Calculated properties

1. Fr2TlIn3Cl6 (Amm2): r2SCAN meta-GGA formation energy per atom -1.36 eV per atom
2. Ba2Bi2O2S3 (#12): r2SCAN meta-GGA mean distance between the S site and its first-shell neighbors 3.098 Å
3. NbRhIr2 (#123): rSCAN V/N 14.7 Å3/atom
4. In2SSe2 (#9): r2SCAN meta-GGA orientationally averaged electronic relative permittivity εr,∞ 6.079, static refractive index n(0) averaged over directions 2.466